Task: estimate the PBE+D3(BJ) result for orthorhombic Ga2AlSbAs2(010) (space group Imm2, No. 44) (18.8 Å thick film).
Answer: electron affinity 4.1 eV

Task: estimate the DFT (PBE) result for α-quartz silica (space group P3221, No. 154) (remark: doubtful: it includes the strain energy of another functional's geometry).
Answer: ΔH_f -2.7 eV atom⁻¹
As measured, it has a formation enthalpy of -910.9 kJ/mol, or -3.147 eV/atom (low quartz (α-quartz), 298 K).

Task: estimate the MACE-MPA-0 (machine-learned potential) result for a substitutional N impurity at the P site (next to 3 Al and 1 P) in rhombohedral GaAlP2 (space group R3m, No. 160) (1/14 substitution).
Answer: substitution energy 0.0 eV

Task: estimate the DFT (LDA) result for a neutral S-on-Zr antisite defect in a sheet of zirconium disulfide (Zr-rich case, periodic cell with 36 atoms).
Answer: energy of formation 8.5 eV

Task: estimate the DFT (PBE) result for the neutral Hf vacancy (site 1 of 2) in tetragonal Hf3ZrO8 (space group P-42m, No. 111) (24 atoms/cell).
Answer: net spin magnetisation per cell 4 Bohr magnetons and largest local spin magnetic moment μ_spin 0.804 Bohr magnetons

Task: estimate the DFT (PBEsol) result for the (10-10) surface of wurtzite AlP (space group P63mc) (16.7 Å film).
Answer: surface energy 0.9 J/m2

Task: estimate the DFT (PBE) result for the neutral Al vacancy in zinc-blende aluminum arsenide (54 atoms/cell).
Answer: average outward breathing displacement of the defect's nearest neighbours -0.079 Å and maximum host-atom displacement 0.079 Å

Task: estimate the PBE+D3(BJ) result for orthorhombic W2SSe3 (space group Pmn21, No. 31).
Answer: lattice constant a 3.245 Å, lattice parameter b 12.66 Å and length of lattice vector c 5.615 Å

Task: estimate the DFT (r2SCAN) result for rhombohedral Ti2CN(11-20) (space group R-3m, No. 166) (7.5 Å thick film).
Answer: workfunction 3.5 eV

Q: What does PBE+D3 give for a substitutional Si impurity at the P site in tetragonal boron phosphide (space group I-4m2, No. 119) (biaxial ε_∥ = +1.6% on (001), doping level 1/16)?
A: The calculated width of the largest electronic gap close to E_F is 0.701 eV and the calculated E_gap (HOMO-LUMO) is 0.000 eV.
Measurements on undoped BP (adamantine, F-43m) find a band gap of 2.0 eV (300 K).

Task: estimate the DFT (r2SCAN) result for monoclinic WMoN(110) (space group P2/m, No. 10) (9.9 Å thick film).
Answer: surface energy 2.5 J/m2

Q: What does PET-OMat-S (machine-learned potential) give for rhombohedral In4NP2As(11-20) (space group R3m, No. 160) (6.1 Å thick film)?
A: The surface energy is 0.5 J/m2.

Q: What does DFT (PBEsol) give for a neutral Co-on-Si antisite (next to 7 Co, 5 Ge and 1 Si) in Co2GeSi (space group P21) (32-atom cell) (remark: doubtful: the moment doesn't fit the electron count, so bands are partly filled on this k-mesh)?
A: The calculated E_gap (HOMO-LUMO) is 0.000 eV.

Task: estimate the DFT (PBEsol) result for the neutral O vacancy (next to 1 Ge and 2 Sn) in orthorhombic SnGeO4 (space group Cmmm, No. 65) (24-atom cell, chemical potentials of the pure elements).
Answer: energy of formation 3.9 eV

Q: What does DFT (r2SCAN) give for MnP-type CrP (space group Pnma) (remark: doubtful: it includes the strain energy of another functional's geometry)?
A: The ΔH_f is -0.4 eV atom⁻¹.
When it is measured, the formation enthalpy is -0.5529 eV/atom (298 K, relative to red phosphorus).

Task: estimate the DFT (r2SCAN) result for P substituting for B in Ni2B (space group I4/mcm) (1 in 8).
Answer: lattice constant a 4.977 Å, length of lattice vector c 4.265 Å, ⟨d⟩ from the doped site to its 10 NNs 2.212 Å and volume change per atom 3.239 %

Q: What does AM05 give for the (101) surface of NiRu (space group P4/mmm) (12.7 Å film)?
A: The workfunction is 5.0 eV.

Q: What does DFT (PBEsol) give for trigonal CdZn3S2Se2 (space group P3m1, No. 156)?
A: The lattice constant a is 3.946 Å and the length of lattice vector c is 13.11 Å.

Task: estimate the DFT (PBE) result for rhombohedral Cd2Hg2SeTe3(11-20) (space group R3m, No. 160) (9.3 Å thick film).
Answer: ionisation energy 5.2 eV

Task: estimate the DFT (PBEsol) result for the neutral Pd vacancy (12-fold site) in hexagonal NaYPd10 (space group P6/mmm, No. 191) (36 atoms/cell).
Answer: N(E) within ~0.4 eV of E_F 0.830 states/eV per atom

Task: estimate the PET-OMAD-S (machine-learned potential) result for HgGa2Te4 (space group I-42m).
Answer: bulk modulus K 34 GPa

Q: What does DFT (r2SCAN) give for the neutral Ge vacancy (site 2 of 5) in monoclinic SiGe5N8 (space group Pm, No. 6) (28-atom cell, chemical potentials of the pure elements) (remark: doubtful: it includes the strain energy of another functional's geometry)?
A: The energy of formation is 9.2 eV.

Task: estimate the HSEsol result for a substitutional Ni impurity at the Cu site in tetragonal CuGaI4 (space group I-4, No. 82) (1/5 substitution).
Answer: calculated E_gap (HOMO-LUMO) 2.407 eV, net spin magnetisation per cell 1 Bohr magnetons and largest local spin magnetic moment μ_spin 0.904 Bohr magnetons

Q: What does DFT (PBE) give for a substitutional Hf impurity at the Nb site (site 3 of 3) in orthorhombic TaNb5N6 (space group Pmm2, No. 25) (20% Hf doping)?
A: The calculated E_gap (HOMO-LUMO) is 0.000 eV.